First-principles data

With rev-vdW-DF2, we obtain for Co4NiSi10 in I4/mmm, No. 139 (remark: doubtful: it includes the strain energy of another functional's geometry) a formation enthalpy of -0.5 eV/atom.

With DFT-PBEsol, we obtain for Mg2NiSO3 in Amm2, No. 38 a formation enthalpy of -1.7 eV/atom.

Calculations on Ba4SrZn5 in P4/mmm, No. 123 with r²SCAN+SOC (remark: doubtful: it includes the strain energy of another functional's geometry) yield a formation enthalpy of -0.2 eV/atom.

Calculations on NiNbP2 in P6_3/mmc, No. 194 with DFT (r2SCAN) yield a formation enthalpy of -0.8 eV/atom.

With DFT-PBEsol, we obtain for Sr5SnS6 in C2/m, No. 12 a formation enthalpy of -1.9 eV/atom.

With PET-MAD-S 1.6 (machine-learned potential), we obtain for Fr3IrF6 in Fm-3m a formation enthalpy of -2.5 eV/atom.

With rev-vdW-DF2, we obtain for Li2HfBr6 in P-31m, No. 162 a formation enthalpy of -1.8 eV/atom.

Calculations on Sc6Cu5Zn in Cmmm with DFT (r2SCAN) yield a formation enthalpy of -0.3 eV/atom.